## Cp adsorbed on Si-terminated IrSi(011) (axes b < a < c)
rev-vdW-DF2 results
q_ads (Bader): -1.14 e
work function change upon adsorption at one adsorbate per 1.57 nm²: -0.25 eV
largest harmonic frequency of the adsorbed species: 3109 1/cm

## 1,3-dimethylimidazol-2-ylidene adsorbed on dried amorphous SiO2, with strained, exposed Si and 1.4 free OH per nm², coverage 0.69 per nm², intact
r²SCAN+rVV10 results
remark: one small patch, and a learned potential made the glass; the surface is metastable, as it has a lower form
adsorbate net charge from Bader analysis: 0.10 e
E_vac(after adsorption) − E_vac(before adsorption): -1.47 eV

## atomic H adsorbed on bare Ge(111), with adatoms and rest atoms (2×2), adsorbate loading of 0.60 per nm²
r²SCAN+rVV10 results
remark: the gap nearly closes, so it's sensitive to the cell and method
adsorbate net charge from Bader analysis: -0.31 e
E_vac(after adsorption) − E_vac(before adsorption): -0.06 eV
adsorbate spin magnetic moment from Hirshfeld partitioning (absolute value): 0.00 μB

## SiMe3(NEt2) adsorbed on Si(100)-(2×1), with one OH and one H on each dimer, and every OH on the same side of the row, molecular adsorption, coverage 0.85 nm⁻²
r²SCAN+rVV10 results
adsorbate net charge from Bader analysis: 0.07 e
E_vac(after adsorption) − E_vac(before adsorption): -0.48 eV

## Al/Sc-terminated Al3Sc(111) with adsorbed HCO
rev-vdW-DF2 results
q_ads (Bader): -1.75 e
work function change upon adsorption at one adsorbate per 1.16 nm²: -0.02 eV
largest harmonic frequency of the adsorbed species: 2985 1/cm

## β-phase Si3N4(0001) with 6.0 OH and 6.0 NH per square nanometre and AsH3 adsorbed on it, molecular adsorption, coverage 0.67 nm⁻²
r²SCAN+rVV10 results
remark: the surface is metastable, as it has a lower form
adsorbate net charge from Bader analysis: 0.04 e
E_vac(after adsorption) − E_vac(before adsorption): -0.10 eV

## Al(CH3)2 adsorbed on the mixed aluminum/nickel-terminated (110) face of NiAl already covered with 8.5 CO species per square nanometer, simulation cell of 0.94 nm² in the surface plane
rev-vdW-DF2 results
q_ads (Bader): 0.93 e
work function change upon adsorption, ΔΦ: -0.58 eV
largest harmonic frequency of the adsorbed species: 3014 1/cm

## aniline adsorbed on Ru(0001), with a full layer of H in fcc hollows, molecular adsorption, coverage 0.99 nm⁻²
r²SCAN+rVV10 results
adsorbate net charge from Bader analysis: 0.12 e
adsorption-induced work function change: -0.26 eV

## CH3C(C)C(CH)CH3 adsorption on Ru/Si-terminated CsCl-type RuSi(110)
rev-vdW-DF2 results
q_ads (Bader): -1.81 e
work function change upon adsorption at one adsorbate per 0.97 nm²: -1.04 eV
largest harmonic frequency of the adsorbed species: 3038 1/cm

## CHNH2 adsorbed on the Si-terminated NiSi2(111) surface
rev-vdW-DF2 results
q_ads (Bader): -0.37 e
work function change upon adsorption at one adsorbate per 1.15 nm²: -0.81 eV
largest harmonic frequency of the adsorbed species: 3506 1/cm

## atomic O adsorbed on bare bixbyite Y2O3(111), coverage 0.52 per nm²
r²SCAN+rVV10 results
adsorbate net charge from Bader analysis: -0.74 e
E_vac(after adsorption) − E_vac(before adsorption): 0.07 eV
adsorbate spin magnetic moment from Hirshfeld partitioning (absolute value): 0.00 μB

## Ti(HN(CH3)2)(N(CH3)2)CpN adsorbed on N/Ti-terminated TiN(100)
rev-vdW-DF2 results
remark: some starts fell apart, so it may be short-lived
q_ads (Bader): -0.56 e
work function change upon adsorption at one adsorbate per 1.34 nm²: -0.37 eV
largest harmonic frequency of the adsorbed species: 3157 1/cm

## Al/Rh-terminated RhAl(110) with adsorbed AlF2
rev-vdW-DF2 results
q_ads (Bader): 0.28 e
work function change upon adsorption at one adsorbate per 1.01 nm²: 0.59 eV
largest harmonic frequency of the adsorbed species: 821 1/cm

## CH3NC(CH3)NCHO adsorbed on Cu(111)
rev-vdW-DF2 results
q_ads (Bader): -0.55 e
work function change upon adsorption at one adsorbate per 0.9 nm²: -1.58 eV
largest harmonic frequency of the adsorbed species: 3072 1/cm

## Si2 adsorbed on the Al-terminated Al3Ti(110) surface
rev-vdW-DF2 results
q_ads (Bader): -2.38 e
work function change upon adsorption at one adsorbate per 1.4 nm²: 0.25 eV
largest harmonic frequency of the adsorbed species: 297 1/cm

## RuF4 adsorbed on Al-terminated RuAl(100) precovered with 5.6 CH3 per nm², 1.07 nm² cell
rev-vdW-DF2 results
remark: the layer rearranges into a higher form than its reference, and a lower one may exist
q_ads (Bader): -2.72 e
work function change upon adsorption, ΔΦ: 0.43 eV
largest harmonic frequency of the adsorbed species: 472 1/cm